Calculated properties

Calculations on Cd3MnTe4 (space group Pmn21) with r²SCAN+rVV10 yield a formation enthalpy of -0.52 eV atom⁻¹.

With r²SCAN+U, we obtain for monoclinic VCdF4 (space group P21/c) an atomic volume of 12.5 Å³ per atom.

With HSE06, we obtain for monoclinic PtNiLi2O4 (space group P2/m) a max. atomic moment of 1.70 μB, a J_s of 0.00 T and an energy gain of the FM state over the most stable alternative spin configuration of -2 meV per magnetic atom.

Calculations on tetragonal Lu2HO2F (space group P42mc) with r²SCAN+rVV10 yield a D_calc of 9.44 g/cm3, a ΔE vs. competing phases of 54 meV per atom and an atomisation energy per atom of 6.32 eV atom⁻¹.